Simulation summary

We ran vdW-DF3-opt2 on an IrRh<sub>3</sub>Cu<sub>3</sub>(0001) slab in P6<sub>3</sub>/m, no. 176 (6.5 Å thick film) and found that its near-Fermi-level density of states (DOS, window half-width ≈ 0.2 eV) is 1.237 states/eV per atom.
We ran DFT-r2SCAN on a BaZnAl<sub>2</sub>(11-20) slab in R-3m, no. 166 (4.3 Å thick film) and found that its near-Fermi-level density of states (DOS, window half-width ≈ 0.2 eV) is 0.582 states/eV per atom.
When a Sc<sub>6</sub>Ga<sub>2</sub>N(111) slab in Fm-3m, no. 225 (20.1 Å thick film) is calculated with DFT (LDA), the near-Fermi-level density of states (DOS, window half-width ≈ 0.2 eV) is 0.966 states/eV per atom.
We ran optB88-vdW on MgRu<sub>2</sub>Sn<sub>2</sub> in P4/mbm, no. 127 and found that its near-Fermi-level density of states (DOS, window half-width ≈ 0.2 eV) is 0.403 states/eV per atom.
When an ordered Mg<sub>0.5</sub>Zn<sub>0.5</sub>La(110) slab in P4/mmm, no. 123 (8.0 Å thick film) is calculated with HISS (remark: doubtful), the near-Fermi-level density of states (DOS, window half-width ≈ 0.2 eV) is 0.729 states/eV per atom.
We ran DFT-PBEsol on a SrMgZn<sub>2</sub>(11-20) slab in R-3m, no. 166 (4.6 Å thick film) and found that its near-Fermi-level density of states (DOS, window half-width ≈ 0.2 eV) is 0.920 states/eV per atom.
When a ZrIrGa<sub>2</sub>(010) slab in Cmcm, no. 63 (9.7 Å thick film) is calculated with DFT-r2SCAN, the near-Fermi-level density of states (DOS, window half-width ≈ 0.2 eV) is 0.620 states/eV per atom.
When YPd<sub>5</sub>Al<sub>2</sub> in I4/mmm, no. 139 is calculated with DFT-r2SCAN, the near-Fermi-level density of states (DOS, window half-width ≈ 0.2 eV) is 0.260 states/eV per atom.
When the YMn2Si2(1 0 0) surface in I4/mmm (5.8 Å film) is calculated with vdW-DF-C09, the near-Fermi-level density of states (DOS, window half-width ≈ 0.2 eV) is 0.808 states/eV per atom, the degree of spin polarisation around E<sub>F</sub> is -37.30 % and the largest local magnetic moment (spin contribution) is 2.705 μB.
We ran DFT-r2SCAN on Ca<sub>6</sub>ZnGa in I4/mmm, no. 139 and found that its near-Fermi-level density of states (DOS, window half-width ≈ 0.2 eV) is 0.715 states/eV per atom.
We ran WC on the (100) surface of NiCu2Al in I-4m2 (7.2 Å film) (remark: doubtful) and found that its near-Fermi-level density of states (DOS, window half-width ≈ 0.2 eV) is 0.403 states/eV per atom.
When Ti<sub>3</sub>Pd<sub>2</sub> in P4/mmm, no. 123 is calculated with DFT-r2SCAN, the near-Fermi-level density of states (DOS, window half-width ≈ 0.2 eV) is 0.985 states/eV per atom, the degree of spin polarisation around E<sub>F</sub> is 10.09 % and the largest local magnetic moment (spin contribution) is 0.733 μB.
When a Ta<sub>5</sub>Co(100) slab in C2/m, no. 12 (19.2 Å thick film) is calculated with HSE12s (remark: doubtful: the cells may be in different spin or electronic states, so their differences needn't come from the stated change), the near-Fermi-level density of states (DOS, window half-width ≈ 0.2 eV) is 0.650 states/eV per atom.
We ran r²SCAN+SOC on Hf<sub>2</sub>Ru<sub>6</sub>C in Fm-3m, no. 225 and found that its near-Fermi-level density of states (DOS, window half-width ≈ 0.2 eV) is 0.879 states/eV per atom.
We ran vdW-DF-cx on a LaRuIn(10-10) slab in P-62m, no. 189 (12.9 Å thick film) and found that its near-Fermi-level density of states (DOS, window half-width ≈ 0.2 eV) is 0.575 states/eV per atom.
When La2CuSi2 in C2/m is calculated with DFT-HSE06, the near-Fermi-level density of states (DOS, window half-width ≈ 0.2 eV) is 0.488 states/eV per atom.
When the (101) surface of MnAl in P4/mmm (12.8 Å film) is calculated with WC, the near-Fermi-level density of states (DOS, window half-width ≈ 0.2 eV) is 0.683 states/eV per atom, the degree of spin polarisation around E<sub>F</sub> is -38.97 % and the largest local magnetic moment (spin contribution) is 2.716 μB.
We ran optB88-vdW on a Pt<sub>8</sub>Sn(110) slab in I4/mmm, no. 139 (11.8 Å thick film) and found that its near-Fermi-level density of states (DOS, window half-width ≈ 0.2 eV) is 1.134 states/eV per atom.
When the (010) surface of Zr5CN4 in Immm (9.1 Å film) is calculated with DFT-HSE06, the near-Fermi-level density of states (DOS, window half-width ≈ 0.2 eV) is 0.265 states/eV per atom.
We ran optB88-vdW on a La<sub>6</sub>AlSb<sub>2</sub>(10-10) slab in P-62m, no. 189 (22.0 Å thick film) and found that its near-Fermi-level density of states (DOS, window half-width ≈ 0.2 eV) is 1.388 states/eV per atom.
We ran DFT-PBEsol on a RuNi<sub>4</sub>(001) slab in Immm, no. 71 (18.6 Å thick film) and found that its near-Fermi-level density of states (DOS, window half-width ≈ 0.2 eV) is 1.473 states/eV per atom.
We ran vdW-DF2 on a ZrPd<sub>7</sub>As<sub>2</sub>(100) slab in I4/mmm, no. 139 (6.1 Å thick film) and found that its near-Fermi-level density of states (DOS, window half-width ≈ 0.2 eV) is 0.615 states/eV per atom.
When a film with its surfaces parallel to the (001) planes of Pt<sub>4</sub>NiCu<sub>4</sub> (approximately 7 Å thick, indexed in the ordered unit cell, with Au on the outermost Cu sites) is calculated with DFT-r2SCAN (remark: doubtful), the near-Fermi-level density of states (DOS, window half-width ≈ 0.2 eV) is 0.888 states/eV per atom.
We ran DFT-r2SCAN on a Pd<sub>3</sub>Ni<sub>2</sub>(001) slab in C2/c, no. 15 (8.6 Å thick film) and found that its near-Fermi-level density of states (DOS, window half-width ≈ 0.2 eV) is 0.838 states/eV per atom, its degree of spin polarisation around E<sub>F</sub> is -72.35 % and its largest local magnetic moment (spin contribution) is 1.176 μB.